First-principles data

At the r2SCAN level, MnPd4Au4 (I4/mmm) shows a magnetic moment at the Mn site of 4.26 μB and a magnetic moment at the Pd site of 0.06 μB.
According to r2SCAN, Ti2CrRu (P4/mmm) has a magnetic moment at the Ti site of -0.28 μB, a magnetic moment at the Cr site of 2.05 μB and a magnetic moment at the Ru site of 0.13 μB.